Simulation summary

Cd₄Zn₂SeS₃Te₂ [Cm] was studied in MACE-MPA-0 (machine-learned potential), where its compression modulus equals 41 GPa. Within optPBE-vdW, Y₃Pt₂Ni [P4/mmm] is found to have a compression modulus of 101 GPa. Ba3Sr2In4 [P-3m1] was studied in DFT (PBEsol), where its compression modulus equals 24 GPa. Within r2SCAN+D3(BJ), AlGa₂Se₃ [P-1] is found to have a compression modulus of 31 GPa. FeNi3P2 [C2/c] was studied in DFT (PBEsol) (remark: doubtful: it relaxed to a cell whose proportions differ from the given one's by over 8%), where its compression modulus equals 215 GPa. Within hybrid DFT (HSE06), FrK₂AgAu₂Bi₂ [C2/m] is found to have a compression modulus of 17 GPa. Zn₂Cd₂SSe₂Te [Amm2] was studied in PET-OMAD-S (machine-learned potential), where its compression modulus equals 54 GPa. Within DFT (r2SCAN), Ta₂Nb₂As₃P₅ [P1] is found to have a compression modulus of 155 GPa. Cd₂SnSe₂S₂ [P1] was studied in PET-OMAD-S (machine-learned potential), where its compression modulus equals 29 GPa. Within PET-OMat-S (machine-learned potential), Ag₄Cu₃Ni₂ [C2/m] is found to have a compression modulus of 119 GPa. MnCo3B2 [Fmm2] was studied in MACE-MPA-0 (machine-learned potential), where its compression modulus equals 191 GPa. Within SevenNet-l3i5 (machine-learned potential), ZnCdSi2As4 [I-4] is found to have a compression modulus of 61 GPa.